rev-vdW-DF2 run on the reaction CH3C(CH)(O)O* → CH3C(C)(O)O* + H* on Ir(100) (remark: this method missed its lab check) finished: transition-state energy relative to the adsorbed reactant = 0.77 eV
RPBE//rev-vdW-DF2 run on Rh(CH₂CHCH₂)₃* → Rh(CH₂CHCH₂)₂(CH₂CHCH)* + H* on Rh(211) precovered with 7.9 NH/nm², surface cell area 1.78 nm² (remark: an adsorbed state may be short-lived; the layer rearranges into a higher form than its reference, and a lower one may exist; the barrier may be too low, as DFT didn't follow the whole path; the reactant is unbound in this method, so this means little) finished: transition-state energy relative to the adsorbed reactant = 1.38 eV
r2SCAN+rVV10//rev-vdW-DF2 run on reaction Ru(CH2CHCHCH2)(PhEt)* → Ru(CH2CHCHCH2)* + PhEt* on Ru(0001) precovered with 5.0 O per nm², 1.59 nm² cell, PhEt: ethylbenzene (remark: the same calculation in rev-vdW-DF2 missed its lab check on clean surfaces' barriers; a pose with a barely broken bond is lower; an adsorbed state may be short-lived) finished: transition-state energy relative to the adsorbed reactant = 0.18 eV
RPBE//rev-vdW-DF2 run on dissociation of adsorbed ZnI₂ into adsorbed ZnI and I on Mo(110) (remark: a bond is so stretched that an adsorbate may be little more than its pieces) finished: transition-state energy relative to the adsorbed reactant = 0.03 eV